| formula | space group | method | density of states within about 0.2 eV of the Fermi level [states/eV per atom] |
|---|---|---|---|
| monoclinic TiMo4Al | C2/m | r²SCAN-L | 0.815 |